First-principles data

Task: estimate the PBE+D3(BJ) result for a two-dimensional crystal of CaBiS$_{2}$F (P4/nmm) (1L).
Answer: cleavage energy 0.7 J/m²

Q: What does PBE+D3(BJ) give for a neutral Sn vacancy in alpha-SnO (P4/nmm) (32-atom cell)?
A: The mean outward shift of the defect site's first shell of neighbours is 0.186 Å and the largest shift of a host atom is 0.187 Å.

Task: estimate the MS2 result for a Hf-for-Nb substitution (next to 12 Co and 4 Nb) in TaNb$_{3}$Co$_{8}$ (P$\bar{4}$m2) (1/6 substitution).
Answer: density of states within about 0.4 eV of the Fermi level 1.239 states/eV per atom

Task: estimate the HSE06 result for Al$_{2}$CS(11$\bar{2}$0) surface (R3m) (5.2 Å thick).
Answer: theoretical band gap 0.8 eV

Q: What does r²SCAN give for an In-for-Mn substitution in MnZrO$_{3}$ (R3c) (1/8 substitution)?
A: The theoretical widest gap near the Fermi level is 1.290 eV and the theoretical gap between filled and empty levels is 0.456 eV.

Task: estimate the PBE result for Li$_{2}$VO$_{3}$ (Cc).
Answer: net magnetic moment 0.2 μB per atom

Q: What does PBEsol give for Cu$_{2}$CdTiS$_{4}$ (I$\bar{4}$2m)?
A: The mean electron effective mass is 0.82 electron masses.

Task: estimate the LDA result for a neutral B monovacancy in Ga$_{3}$BP$_{3}$Sb (P3m1) (simulation box of 32 atoms).
Answer: density of states within about 0.4 eV of the Fermi level 0.164 states/eV per atom

Q: What does RPBE give for a neutral Si monovacancy (site 3 of 3) in Si$_{5}$P$_{6}$O$_{25}$ (R$\bar{3}$) (36-site supercell, all Δμ = 0 relative to the elemental phases)?
A: The formation energy is 13.3 eV.

Q: What does PBEsol give for a sheet of ScInSb4Se8Br2?
A: The electron affinity is 4.3 eV.

Task: estimate the PBE result for SrPbF$_{4}$(11$\bar{2}$0) surface (R$\bar{3}$m) (4.2 Å thick).
Answer: theoretical band gap 5.2 eV

Task: estimate the PET-OMAD-S (machine-learned potential) result for WGeSi (Cmmm).
Answer: lowest optical phonon at the zone centre (negative if imaginary) 136.3 cm⁻¹

Q: What does LDA give for 4H-Ag (P63/mmc)?
A: The density of states within about 0.2 eV of the Fermi level is 0.273 states/eV per atom and the mean Fermi velocity is 13.58 10⁵ m/s.

Q: What does PET-OMat-S (machine-learned potential) give for neutral C on the N site (next to 6 Mo) in TiMoCN (P3m1) (32-site supercell, all Δμ = 0 relative to the elemental phases)?
A: The formation energy is 0.9 eV.

Q: What does LDA give for the (001) surface of LiBeAs (P4/nmm) (12.1 Å film)?
A: The electron affinity is 2.3 eV.

Task: estimate the PBE result for FeNiB2 (Amm2).
Answer: lattice constant a 2.996 Å, lattice constant b 2.912 Å and lattice constant c 7.348 Å

Task: estimate the PBEsol result for CdZnSeS (I2$_{1}$2$_{1}$2$_{1}$).
Answer: formation energy -0.6 eV per atom

Task: estimate the PBE result for HfZrN$_{2}$(10$\bar{1}$0) surface (R$\bar{3}$m) (5.5 Å thick).
Answer: work function 3.4 eV

Q: What does AM05 give for neutral Ga on the P site in InGa$_{2}$PAs$_{2}$ (Imm2) (30-site supercell, all Δμ = 0 relative to the elemental phases) (remark: doubtful: it includes the strain energy of another functional's geometry)?
A: The formation energy is 2.2 eV.

Q: What does PBE give for CdZn$_{2}$O$_{3}$(11$\bar{2}$0) surface (P3m1) (6.7 Å thick)?
A: The ionization potential is 5.8 eV.

Task: estimate the PBEsol result for a Sb-for-Si substitution (site 3 of 4) in SiC (Cm) (1/16 substitution).
Answer: net spin moment of the cell 0.999 μB and largest spin moment on one atom 0.135 μB

Task: estimate the r²SCAN result for Sc$_{2}$TaNbO$_{8}$(001) surface (Immm) (10.3 Å thick).
Answer: electron affinity 4.9 eV

Task: estimate the PBE result for Na2BrF (P4/mmm).
Answer: shear modulus (Hill average) 14.92 GPa, Young's modulus (Hill average) 37.30 GPa, energy of mixing from NaF and NaBr in the Fm-3m structure 194.3 meV/atom, Poisson's ratio (Hill average) 0.250, longitudinal speed of sound in a polycrystal 4.002 km/s and transverse speed of sound in a polycrystal 2.309 km/s

Task: estimate the MACE-MPA-0+D3(BJ) (machine-learned potential) result for AlIn$_{5}$WO$_{12}$ (P1).
Answer: transverse speed of sound in a polycrystal 2.945 km/s and elastic Debye temperature 428.3 K